First-principles data

ordered Sc₀.₅Al₀.₅N (P4/mmm), (110) in-plane biaxial strain of -1.6%
functional: LDA
mean electron effective mass: 0.17 m_e

ordered Sn₀.₂Si₀.₈C (I4̄m2), (100) in-plane biaxial strain of +1.5%
functional: LDA
mean electron effective mass: 0.30 m_e

AlBN₂ (P4̄m2)
functional: LDA
mean electron effective mass: 0.43 m_e

xanthoconite (silver thioarsenite), under uniaxial strain of -3% in the [001] direction, other dimensions fixed
functional: LDA
mean electron effective mass: 0.44 m_e

ordered AlP₀.₂₅Sb₀.₇₅ (Pmm2), (001) in-plane biaxial strain of -1%
functional: PBEsol
mean electron effective mass: 0.21 m_e

molybdenum sulfide selenide (MoSeS) (P6̄m2), (0001) in-plane biaxial strain of -0.75%
functional: GFN1-xTB (tight binding)
remark: doubtful: it relaxed to a cell whose proportions differ from the given one's by over 8%
mean electron effective mass: 1.49 m_e

anti-K2NiF4-type Ca₄Sb₂O
functional: PBE+D3
mean electron effective mass: 0.22 m_e

lithium gallium oxide (LiGaO₂) (P4/mmm)
functional: PBE
mean electron effective mass: 0.15 m_e

PbSnZr₂O₆ (P4/mmm)
functional: PBEsol
remark: doubtful
mean electron effective mass: 0.26 m_e

Mg₂TiGeO₆ (R3)
functional: PBE
remark: doubtful: the differences between the cells may be largely numerical noise or rounding
mean electron effective mass: 1.39 m_e

Hf₂ZrS₆, nanosheet, biaxial strain ε∥ = +0.75%
functional: GLLB-SC
remark: doubtful
mean electron effective mass: 0.50 m_e

ordered Ga₀.₅Al₀.₅As (Cm), (001) plane strained biaxially by +2%, remaining dimensions unchanged
functional: PBEsol
mean electron effective mass: 0.06 m_e